Simulation summary

r2SCAN gives substitutional P on the Ru site at the Σ7(321)[1̄11] symmetric tilt grain boundary in CsCl-type RuAl (3.0 solute atoms per nm²) (remark: the solute changed the boundary's structure) a d_min(P-Ru) of 2.26 Å, a d_min(P-Al) of 2.54 Å, a Bader charge of the P solute of -0.95 e and a GB expansion along the plane normal, referenced to the clean GB of 0.04 Å.